First-principles data

a single Ti adatom on α-cristobalite SiO2(101) with 4.9 single silanols per nm², unreacted with the surface by rev-vdW-DF2 (remark: the same calculation in r2SCAN+rVV10 missed its lab check) → −E_ads, relative to the free atom (positive for stable adsorption) 1.23 eV
neutral hydrolysis of the Si-O bond in the silicon oxynitride cluster model Si(NH2)3-OSiH3 in water, 3 further explicit waters, in pure water, associative path by LC-ωPBE-D3(BJ)/SMD//B3LYP-D4 (remark: this method missed its lab check) → complexation free energy at 25 °C (reactant complex minus separated reactants) 8.3 kJ/mol, ΔG‡(TS1) vs. separated reactants (Si–O formation + H transfer, 25 °C) 65.8 kJ/mol, G_rel of the 1st intermediate (adduct, T = 25 °C, referenced to separated reactants) 64.1 kJ/mol, relative free energy at 25 °C of the adduct formed as the second intermediate, with the sum of the isolated reactants set to zero -13.1 kJ/mol, ΔG(TS3, H transfer) vs. separated reactants at 25 °C 6.4 kJ/mol, ΔG(INT3, adduct) vs. separated reactants at 25 °C -10.8 kJ/mol
AlN(10-10), with one OH on each top Al and one H on each top N, after adsorbing 6.5 HF per nm², 0.93 nm² cell by r²SCAN+rVV10 (remark: a rebuilt layer, which a real surface needn't reach; from a provisional projection; the starting surface has a lower form) → mean H-N ICOHP for added hydrogen bonded to 1 N -8.79 eV, mean ICOBI per H–N bond, added H with 1 N neighbours 0.88
amorphous GaZnO_x (Ga/Zn = 1/1), O atom (neighbours Ga at 1.85 Å (which has 4 O), Ga at 1.87 Å (3 O), Zn at 1.95 Å (4 O); 1.81 Å from the defect) at an O vacancy holding one H (charge -1; as H on metal; the missing O was bonded to 2 Ga and 1 Zn; nearest metals Ga at 1.9 Å, Zn at 1.9 Å, Ga at 2.4 Å, Zn at 3.2 Å and Ga at 3.3 Å) by r2SCAN (remark: such values missed their lab check; a learned potential made the glass; metals trap two of the electrons, and in HSE06 such forms are almost never as stable as charge +1) → electric quadrupole coupling constant C_Q of the O-17 nucleus 5.25 MHz, EFG asymmetry parameter η 0.33
gas-phase reaction Zn(NMe2)(OH) → Zn(OH) + NMe2 by PBE0-D3(BJ) → Zn-N bond distance to the departing ligand in the reactant complex 1.787 Å, summed Wiberg-Mayer bond order to the departing ligand 0.55, relaxed bond stiffness (inverse compliance) of the bond being cleaved 333 N/m, net charge on the dissociating ligand in the undissociated reactant from Bader analysis -0.51 e, ΔE_elec for dissociation into unrelaxed fragments 280 kJ/mol
molybdenum (Mo) (Im-3m), C atoms randomly occupying interstitial sites, 6.0 per 100 lattice sites by PBEsol → d_min(C–C) 2.90 Å, shortest C–Mo distance 1.87 Å, d_min(Mo–Mo) 2.45 Å
gas-phase reaction RuO4 + Si(NH2)(OSiH3)3 → RuO3(OSi(OSiH3)3)(NH2), second reactant: a molecular model of an amino group on oxide; surface modeled: silicon oxynitride by ωB97M-V//ωB97X-D3(BJ) (remark: not checked against measurements; a species has a lower, rearranged form) → ΔrH(298 K) 35.6 kJ/mol, reaction Gibbs energy ΔrG at 100 °C and 1 bar 106.2 kJ/mol, reaction Gibbs energy ΔrG at 200 °C and 1 bar 125.5 kJ/mol, reaction Gibbs energy ΔrG at 300 °C and 1 bar 144.5 kJ/mol, reaction Gibbs energy ΔrG at 400 °C and 1 bar 163.5 kJ/mol
polar o-phase of Hf0.5Zr0.5O2 (space group Pca2_1) doped with Mo at 12.5% of cation sites and charge-balanced by vacancies on 6.25% of cation sites, stress-free, one quasi-random Zr14Hf12Mo4O64 cell, uniform polarization reversal with oxygen crossing the cation planes, through Pbcm by r²SCAN+rVV10 → VTS per cation 32.78 Å³, calculated Eg (at the transition state) 1.63 eV
wurtzite BeO (P63mc), Ni on Be's site, in the growth that favours it most, with chemical potentials relative to the elements of -1.31 eV for Ni and -4.85 eV for Be by r²SCAN with HSE06 band edges (remark: not checked against measurements) → E_f(q = +2, EF = E_VBM) -0.93 eV, E_f(q = +1, EF = E_VBM) -0.59 eV, E_f(q = 0, EF = E_VBM) 1.86 eV, E_f(q = -1, EF = E_VBM) 7.59 eV, E_f(q = -2, EF = E_VBM) 15.41 eV, formation energy (EF = Eg/2) 1.86 eV
bare RuAl(110) surface, C atom (bonded to H and 2 C, and to Ru of the surface) of intact adsorbed hexafluoroacetylacetone (enol), coverage 1.00 per nm² by PBEsol ΔSCF on r²SCAN+rVV10 geometries (remark: not checked against measurements) → core-level C 1s binding-energy shift (relative to C bonded to H and 2 C in gaseous Hhfac, after adding the adsorbate-free surface's work function) -2.64 eV
a-InGaZnO (In:Ga:Zn = 5:1:3), Zn atom (bonded to 5 O; 3.33 Å from the defect) at interstitial H (charge -1; as H on metal; nearest metals In at 1.9 Å, In at 1.9 Å, In at 2.5 Å, In at 2.8 Å and Zn at 3.3 Å) by r2SCAN (remark: such values missed their lab check; a learned potential made the glass; usually not the lowest form at this charge) → C_Q (e²qQ/h) of ⁶⁷Zn -23.1 MHz, EFG asymmetry parameter η 0.78
the gas-phase dissociative ionization e⁻ + Ge(OEt) → Ge⁺ + OEt + 2 e⁻ by PBE0-D3(BJ)//ωB97X-D3(BJ) (remark: not checked against measurements; a structure keeps a stray imaginary mode) → thermochemical reaction threshold ΔE(0 K) 11.36 eV
gas-phase reaction Rh(EtCp)(chd) → Rh(cyclo[CH2CHCHCHCHCH]) + EtCpH, EtCpH: 1-ethylcyclopentadiene, chd: 1,3-cyclohexadiene by r²SCAN+rVV10//PBE0-D3(BJ) (remark: the same calculation in ωB97M-V missed its lab check on main-group barriers; the saddle lies below the separated products) → ΔH‡(298 K), single step 263.3 kJ/mol
amorphous InZnO_x (In/Zn = 1/1), In atom (bonded to 5 O; 2.36 Å from the defect) at an O vacancy (charge 0; the missing O was bonded to 4 In; nearest metals In at 1.9 Å, In at 2.1 Å, In at 2.2 Å, In at 2.4 Å and Zn at 3.5 Å) by r2SCAN (remark: not checked against measurements; a learned potential made the glass; it may ionize in a larger cell; with the core hole its sign may differ) → initial-state indium 1s core-electron binding energy minus its mean value in the film without defects 0.07 eV, initial-state indium 1s core-electron binding energy minus that of the same atom without the defect 0.27 eV
gaseous MoCl2(OH), name: dichloro(hydroxo)molybdenum by ωB97M-V//ωB97X-D3(BJ) → Mo 4d AO contribution to the ionized MO (vertical ionization) 69 %, Cl 3p AO contribution to the ionized MO (vertical ionization) 28 %, r_rms of the orbital vacated on vertical ionisation 1.6 Å
gaseous TaEtCl2⁺, doublet, rearranged, cation of: dichloro(ethyl)tantalum by ωB97X-D3(BJ) → shortest d(Ta–C) 2.081 Å, shortest d(Ta–Cl) 2.216 Å
the gas-phase ion-pair formation e⁻ + Al(tBu)Cl2 → AlCl2⁻ + tBu⁺ + e⁻ by B2GP-PLYP-D3(BJ)//ωB97X-D3(BJ) (remark: not checked against measurements) → thermochemical reaction threshold ΔE(0 K) 7.45 eV
a-InGaZnO (In:Ga:Zn = 1:4:1), Ga atom (bonded to 5 O; 3.98 Å from the defect) at interstitial H (charge +1; as a hydroxyl; nearest metals Ga at 2.5 Å, In at 2.7 Å, Ga at 2.8 Å, In at 3.1 Å and Ga at 3.2 Å) by r2SCAN (remark: not checked against measurements; a learned potential made the glass; without the cell's charged background, about 0.2 eV higher per unit of positive charge; with the core hole its sign may differ) → initial-state gallium 1s core-electron binding energy minus its mean value in the film without defects -0.08 eV, initial-state gallium 1s core-electron binding energy minus that of the same atom without the defect 0.34 eV
isolated iridium adatom on the (110) surface of tungsten subjected to 1.5% tensile biaxial strain by transition-state theory on RPBE with r²SCAN+rVV10's prefactor (remark: not checked against measurements) → hopping rate per path in the easiest direction at 25 °C 0.024 s⁻¹, hopping rate per path in the easiest direction at 100 °C 13 s⁻¹, hopping rate per path in the easiest direction at 250 °C 17000 s⁻¹, hopping rate per path in the easiest direction at 400 °C 870000 s⁻¹
perovskite-phase SrTiO3 with Ca occupying 4 of the Sr sites in 8 formula units, one quasi-random cell, (001) film clamped to the lattice of SrRuO3, space group Pm, pseudocubic axes a ≤ b by LDA (remark: the same calculation in PBEsol on the r2SCAN+rVV10 structure missed its lab check; for one orientation of the dopants) → optical relative permittivity parallel to a 5.62, ε^∞_bb 5.96, c-axis electronic dielectric constant 6.10
the aqueous conversion of [Sn(H2PO4)(H2O)4]⁺ (roughly square pyramidal, singlet, ligand bound by 1 phosphoryl O, protonated at phosphoryl O ×2) to [Sn(H2PO4)(H2O)3]⁺ (seesaw, singlet, ligand bound by 1 phosphoryl O, protonated at phosphoryl O ×2), balanced by liquid water; ligand, in any protonation state: phosphate by ωB97M-V/SMD//B3LYP-D4 with no outer waters (remark: not checked against measurements) → ΔG° at 25 °C -7.7 kJ/mol
gas-phase reaction ZnHPh → ZnH + Ph by PBE0-D3(BJ) → Zn-C bond distance to the departing ligand in the reactant complex 1.920 Å, summed Wiberg-Mayer bond order to the departing ligand 0.47, relaxed bond stiffness (inverse compliance) of the bond being cleaved 242 N/m, net charge on the dissociating ligand in the undissociated reactant from Bader analysis -0.43 e, ΔE_elec for dissociation into unrelaxed fragments 359 kJ/mol
transition state (TS) for gas-phase formation of W(OSi(CH3)(OSiH3)2)F5 and HF from WF6 and Si(OH)(CH3)(OSiH3)2, singlet path; second reactant: a molecular model of a silanol beside a methyl; surface modeled: a low-k organosilicate by ωB97X-D3(BJ) → distance between the H and F atoms of the bond being made 1.07 Å, Mayer's bond order for the nascent hydrogen-fluorine bond 0.61
decomposition of *HCOOH to *HCO and *OH on CO-modified Rh(111) (CO coverage 6.0 nm⁻²), 1.01 nm² cell by optB88-vdW//rev-vdW-DF2 (remark: not checked against measurements) → reaction energy for separately adsorbed reactants and products 0.20 eV